compound & symmetry & theory & remark & mixing energy relative to Ta$_2$WTe$_6$ and Ta$_2$WS$_6$ in the C2/m structure [meV atom⁻¹] \\
\hline
Ta$_2$WTeS$_5$ & Cm & r2SCAN+D3(BJ) & doubtful: the cell and its end members may not have kept one structure & -0.619 \\